Calculated properties

When InSbTe<sub>2</sub> [P4/mmm] is calculated with r2SCAN, the magnetic moment is 0.00 μB/atom. When Bi<sub>4</sub>BrCl<sub>3</sub> [Cm] is calculated with r²SCAN+D4, the magnetic moment is 0.00 μB/atom. We ran r2SCAN on NiCd<sub>4</sub> [Im-3m] and found that its magnetic moment is 0.00 μB/atom. We ran r2SCAN on BeB<sub>2</sub>C<sub>2</sub> [P6<sub>3</sub>/mmc] and found that its magnetic moment is 0.00 μB/atom. When KNaAu2H6 [P4/nmm] is calculated with r2SCAN, the magnetic moment is 0.00 μB/atom. When zinc-blende boron phosphide [F-43m] is calculated with r²SCAN+rVV10, the magnetic moment is 0.00 μB/atom. We ran r²SCAN+rVV10 on NaGe<sub>3</sub>P<sub>3</sub> [Pmc2<sub>1</sub>] and found that its magnetic moment is 0.00 μB/atom. We ran r2SCAN on PbF<sub>3</sub> [R-3] and found that its magnetic moment is 0.00 μB/atom.